GGA-PBEsol predicts that the Rh_4 cluster on α-cristobalite SiO2(101) with 4.9 Si-CH3 groups per nm² (best structure from the search, no reaction with the substrate) (remark: the same calculation in r2SCAN+rVV10 missed its lab check; an atom lies within the surface; rests on an intact structure that is metastable against reacting with the surface) has an average adatom–adatom binding energy per atom of the cluster, isolated-adatom reference (positive = attractive) of 1.20 eV and an E_(N−1) + E1 − EN (adsorbed clusters and isolated adatom) of 2.94 eV.
r²SCAN+rVV10 predicts that Mg_5 cluster on monolayer WSe2 (best structure from the search, no reaction with the substrate) (remark: this method missed its lab check) has an average adatom–adatom binding energy per atom of the cluster, isolated-adatom reference (positive = attractive) of 0.47 eV, an E_(N−1) + E1 − EN (adsorbed clusters and isolated adatom) of 0.76 eV, a formation energy per atom with respect to bulk metal of 1.09 eV, an energy released per atom on forming the adsorbed cluster from free gas-phase atoms (positive if exothermic) of 0.73 eV and an E_frag (3 + 2 atoms, fragments adsorbed) of 0.88 eV.
GGA-PBEsol predicts that a cluster of 6 Mo atoms on TiN(111) where the next N layer is replaced in full by NH (best structure from the search, no reaction with the substrate) (remark: the same calculation in r2SCAN+rVV10 missed its lab check; rests on an intact structure that is metastable against reacting with the surface; an idealized termination) has an average adatom–adatom binding energy per atom of the cluster, isolated-adatom reference (positive = attractive) of 0.69 eV, an E_(N−1) + E1 − EN (adsorbed clusters and isolated adatom) of 0.62 eV, a formation energy per atom with respect to bulk metal of 2.27 eV, an energy released per atom on forming the adsorbed cluster from free gas-phase atoms (positive if exothermic) of 4.85 eV, an E_frag (4 + 2 atoms, fragments adsorbed) of 0.83 eV and an E_frag (3 + 3 atoms, fragments adsorbed) of 2.06 eV.
GGA-PBEsol gives In_4 cluster on the bare (0001) surface of θ-TaN with Ta as the outermost layer (best structure from the search, no reaction with the substrate) (remark: the same calculation in r2SCAN+rVV10 missed its lab check; a larger cell may hold a lower, longer shape) an average adatom–adatom binding energy per atom of the cluster, isolated-adatom reference (positive = attractive) of 0.35 eV, an E_(N−1) + E1 − EN (adsorbed clusters and isolated adatom) of 0.47 eV, an energy released per atom on forming the adsorbed cluster from free gas-phase atoms (positive if exothermic) of 3.68 eV and an E_frag (2 + 2 atoms, fragments adsorbed) of 0.72 eV.